## activated complex through which CH3CH2I oxidatively adds to Pt(CH3)2(CO) in the gas phase to yield Pt(C2H5)(CH3)2I(CO), singlet-state reaction
ωB97X-D3(BJ) results
interatomic distance R(C-I) of the cleaving bond: 2.50 Å
Mayer bond order (MBO) of the C–I bond being broken: 0.62
d(Pt–C) of the forming bond: 2.41 Å
BO_Mayer(Pt–C) of the forming bond: 0.38
d(Pt–I) of the forming bond: 2.63 Å
BO_Mayer(Pt–I) of the forming bond: 0.52

## Pca2₁ HfO2 with 12.5% Al on cation sites, compensated by vacancies on 3.12% of O sites, (001) film, +2% biaxial strain, one Hf28Al4O62 SQS
GGA-PBEsol results
remark: not checked against measurements; a more distorted form of the stress-free polar phase is lower
calculated VBM–CBM gap (counting any defect levels): 3.9 eV

## activated complex through which HF oxidatively adds to PtCl2(CO)2 in the gas phase to yield PtHCl2F(CO)2, singlet-state reaction
ωB97X-D3(BJ) results
absolute value of the imaginary frequency: 1303 cm^-1
overall charge on the first reactant's atoms by Hirshfeld (stockholder) partitioning: 0.16 e

## F2 on anatase TiO2(101) fluorinated to 5.2 nm⁻² terminal F plus 5.2 nm⁻² bridging F, coverage 0.86 per nm², reacted: split into 2 × F (on Ti), 1 F-F bond opened
rev-vdW-DF2//r2SCAN+rVV10 results
remark: not checked against measurements; other products may be lower
reaction energy for chemisorption from the gas, with reaction at the surface (negative = exothermic): -0.15 eV

## antiparallel bilayer of GaSe-type InTe in AbbA AccA stacking, site letters run upward through the stack, cations lowercase and anions uppercase
optB86b-vdW results
remark: not checked against measurements; sensitive to the choice of valence shells
ΔE w.r.t. AbbA BaaB stacking: 105.77 meV per unit cell
interlayer spacing d (between the facing atomic planes): 4.119 Å

## bare Rh(111) surface, band of the antisymmetric deformation of CH3 bonded to In (4 modes per cell) at the reacting site after the step InMe3 → InMe2* + Me*, supercell cross-section 1.0 nm²
rev-vdW-DF2 results
remark: such values missed their lab check in r2SCAN+rVV10; the product may have lower forms
intensity-weighted band centre (harmonic): 1385 cm^-1

## single Co adatom on one layer of pseudomorphic Cu on Ir(111)
transition-state theory on r2SCAN+rVV10 results
remark: not checked against measurements; the added element's arrangement is assumed; only a scale, as the barrier is under 3 kT
single-path hopping rate in the most favourable direction at 100 °C: 1.9e+11 s⁻¹
single-path hopping rate in the most favourable direction at 250 °C: 4e+11 s⁻¹
single-path hopping rate in the most favourable direction at 400 °C: 6.1e+11 s⁻¹

## Cl-substituted γ-InSe (R3m, 3.12% Cl on the Se site, 5.3×10²⁰ cm⁻³), bulk layered crystal, charge-neutral dopants in a periodic supercell, site adjacent to 3 In (upper half of its layer in z), lattice of the undoped host from r2SCAN+rVV10, spin-orbit omitted
TASK on r2SCAN+rVV10 geometries results
remark: the same calculation in HSE06 missed its lab check; the sampled k-points may miss some valleys
electron Drude effective mass: 0.432 m_0
bare free-carrier plasmon energy: 1.30 eV

## interstitial Ag in amorphous Ta39Al14N47, relaxation started from the biggest holes in the network, averaged over sites
RPBE on r2SCAN geometries results
remark: the same calculation in r2SCAN missed its lab check; a learned potential made the glass; other atoms move most in some hops; single hops understate the barrier to diffusion
energy barrier of the most facile single hop: 1.20 eV
saddle-point solution energy of the lowest-barrier hop vs. bulk Ag: 3.62 eV

## antipolar orthorhombic (Pbca) HfO2 doped with 6.25 cat.% Ba, charge-compensated by oxygen vacancies on 3.12% of the O sites, -2% biaxial strain relative to the polar phase's (111) plane, lowest-energy orientation for this phase, one Hf30Ba2O62 SQS cell
r2SCAN+rVV10 results
mean qB(Ba): 1.53 e
mean qB(Hf): 2.71 e
mean qB(O): -1.36 e

## aqueous [Sc(C6H6O7)(H2O)4]⁺, distorted pentagonal bipyramidal, singlet, ligand bound by 1 alcohol OH and 2 carboxyl O, protonated at carboxyl O and coordinated alcohol O; ligand, in any protonation state: citrate
B3LYP-D4/C-PCM with no outer waters results
highest harmonic frequency: 3828 cm^-1

## reaction Ni(dmap)2* → Ni(CH3N(CH3)CHCH(CH3)O)(dmap)* + H* on Ni/Si-terminated NiSi(111), dmap: 1-dimethylamino-2-propoxide
rev-vdW-DF2 results
remark: the barrier may be far too high, as the path may not begin at the reactant's lowest pose
absolute value of the transition-state imaginary frequency, frozen slab: 1191 cm^-1
net Bader charge of the adsorbate at the transition state: -2.04 e
zero-point energy correction to the forward activation energy: -0.17 eV

## 4H-SiC, Mg replacing Si adjacent to Ti replacing Si, kk configuration on Si sites, total magnetic moment 1 μ_B for q = -1 and 0 μ_B for q = -2
HSE06 hybrid DFT results
offset ΔQ of the potential energy curve minima for charge states -1 and -2: 0.77 amu^½ Å
largest atomic displacement between the -1 and -2 charge states: 0.07 Å

## AlN, C replacing N adjacent to Si replacing Al, charge +1, spin 1/2, about Cs symmetry, nucleus: C with 1 Si at 1.82 Å and 3 Al at 1.99 to 2.11 Å, part of the defect and with the most spin
HSE06 hybrid DFT results
A_iso(¹³C): 26.2 MHz
¹³C anisotropic hyperfine parameter b (A∥ = a + 2b): 54.9 MHz
spin density integrated over the atom's Voronoi cell: 0.609 electrons
s-orbital spin population in the atom's PAW sphere: 0.014 electrons
net p-electron spin within the atom's projector augmented-wave sphere: 0.308 electrons

## single-silanol-terminated (101) surface of α-cristobalite SiO2 with a hydroxyl density of 4.9 nm⁻², etch step (*O)SiF3 + HCOOH(g) → *OH + SiF3(OCHO)(g) (HCOOH breaking the last Si-O back bond; once the site has reacted with 2 HF), supercell cross-section 1.63 nm²
r2SCAN+rVV10 results
length of the newly formed O–H bond in the product: 0.96 Å

## A-La2O3, Ge replacing La adjacent to the O self-interstitial, charge 0, spin 1/2, about C1 symmetry, nucleus: O with 1 O at 2.19 Å and 5 La at 2.49 to 2.88 Å, with the most spin
HSE06 hybrid DFT results
remark: this charge is never the stable one
net p-electron spin within the atom's projector augmented-wave sphere: 0.479 electrons